Simulation summary

Ti$_{3}$Pt (space group P6$_{3}$/mmc) by DFT-LDA => density of states N(E) averaged over approximately E$_{F}$ ± 0.2 eV 1.340 states/eV per atom
W$_{2}$AlSi$_{3}$ (space group P4mm) by r2SCAN meta-GGA => density of states N(E) averaged over approximately E$_{F}$ ± 0.2 eV 0.326 states/eV per atom, direction-averaged ω$_{p}$ 3.536 eV, unscreened plasma energy in the basal plane 4.039 eV, c-axis Drude plasma frequency 2.208 eV, product of resistivity and electron mean free path, averaged over directions 18.72 10⁻¹⁶ Ω m², in-plane ρλ product 14.57 10⁻¹⁶ Ω m²
Pt$_{3}$AuInSn (space group P3m1) by N12 => density of states N(E) averaged over approximately E$_{F}$ ± 0.2 eV 0.415 states/eV per atom
BaCuGaSn$_{2}$ (space group I4mm) by r2SCAN+SOC => density of states N(E) averaged over approximately E$_{F}$ ± 0.2 eV 0.320 states/eV per atom
HfTaNbC$_{3}$ (space group I4mm) by r2SCAN meta-GGA => density of states N(E) averaged over approximately E$_{F}$ ± 0.2 eV 0.302 states/eV per atom, direction-averaged ω$_{p}$ 6.518 eV, unscreened plasma energy in the basal plane 6.370 eV, c-axis Drude plasma frequency 6.803 eV, product of resistivity and electron mean free path, averaged over directions 9.395 10⁻¹⁶ Ω m², in-plane ρλ product 9.835 10⁻¹⁶ Ω m²
L12 Pt$_{3}$Sn, biaxial ε$_{∥}$ = +2%, (001) plane by HSE06 hybrid DFT => density of states N(E) averaged over approximately E$_{F}$ ± 0.2 eV 0.196 states/eV per atom, mean carrier speed at the Fermi energy 4.372 10⁵ m/s, energy relative to the unstrained structure 8.947 meV atom⁻¹, mean in-plane stress (negative in compression) 4.337 GPa
ZrVCu (space group Imma), on the lattice of ZrVIr by SCAN (remark: doubtful: the cells may be in different spin or electronic states, so their differences needn't come from the stated change) => density of states N(E) averaged over approximately E$_{F}$ ± 0.2 eV 0.863 states/eV per atom
Y5Zn (space group P4/mmm) by HSE06 hybrid DFT => density of states N(E) averaged over approximately E$_{F}$ ± 0.2 eV 1.024 states/eV per atom
TiNbCu$_{2}$ (space group P4/mmm) by r2SCAN meta-GGA => density of states N(E) averaged over approximately E$_{F}$ ± 0.2 eV 0.885 states/eV per atom, mean carrier speed at the Fermi energy 4.354 10⁵ m/s, direction-averaged ω$_{p}$ 6.241 eV, unscreened plasma energy in the basal plane 6.705 eV, c-axis Drude plasma frequency 5.189 eV, product of resistivity and electron mean free path, averaged over directions 6.595 10⁻¹⁶ Ω m²
Si$_{5}$CGe$_{4}$ (space group R3m), uniaxial [0001] strain of -2% by OFR2 => density of states N(E) averaged over approximately E$_{F}$ ± 0.2 eV 0.060 states/eV per atom
In3TeSeS (space group #156) by r2SCAN meta-GGA (remark: doubtful) => density of states N(E) averaged over approximately E$_{F}$ ± 0.2 eV 0.346 states/eV per atom
InB$_{2}$P$_{2}$Sb (space group P3m1) by WC => density of states N(E) averaged over approximately E$_{F}$ ± 0.2 eV 0.141 states/eV per atom
α-Sn (space group Fd-3m), +1% biaxial strain in the (110) plane, other dimensions held by LAK => density of states N(E) averaged over approximately E$_{F}$ ± 0.2 eV 0.045 states/eV per atom, energy relative to the unstrained structure 2.041 meV atom⁻¹, mean in-plane stress (negative in compression) 0.824 GPa
NiIn$_{2}$SnBi (space group P3m1) by revTPSS => density of states N(E) averaged over approximately E$_{F}$ ± 0.2 eV 0.499 states/eV per atom
epsilon-TaN (space group P-62m) by HISS => density of states N(E) averaged over approximately E$_{F}$ ± 0.2 eV 0.061 states/eV per atom
Pd$_{2}$Al (space group Cmc2$_{1}$), in the unit cell of Au$_{2}$Al by optB86b-vdW => density of states N(E) averaged over approximately E$_{F}$ ± 0.2 eV 0.371 states/eV per atom